α-quartz SiO₂(0001) (P3₂21, trigonal), film 5.5 angstroms in thickness; WC; electron affinity: 4.25 eV [experimental value: SiO2 (phase not stated): electron affinity = 0.9 eV]